{"compound": "beta-Ga2O3", "space_group": "C2/m", "system": "Be on Ga's site next to S on O's site, charge 0, spin 1/2, on the Ga site with 4 O at a mean 1.84 Å and the O site with 3 Ga at a mean 1.91 Å, about Cs symmetry, nucleus: Ga with 4 O at 1.83 to 1.87 Å, 3.25 Å from the atom with the most spin, mean of 2 alike", "method": "hybrid DFT (HSE06)", "remark": "this charge is never the stable one", "C_Q(⁶⁹Ga) [MHz]": 15.9, "EFG asymmetry parameter η": 0.26, "net unpaired spin inside the atomic Voronoi polyhedron [electrons]": 0.001, "s contribution to the site's PAW-sphere spin magnetisation [electrons]": -0.001, "p-orbital spin population in the atom's PAW sphere [electrons]": -0.002}
{"compound": "wurtzite GaN", "space_group": "P63mc", "system": "Mn on Ga's site next to Zn on Ga's site, charge +1, spin 1, about Cs symmetry, nucleus: Ga with 4 N at 1.93 to 2.02 Å, 3.2 Å from the atom with the most spin, mean of 2 alike", "method": "r2SCAN on HSE06 geometries", "C_Q(⁶⁹Ga) [MHz]": 23.1, "net unpaired spin inside the atomic Voronoi polyhedron [electrons]": 0.009}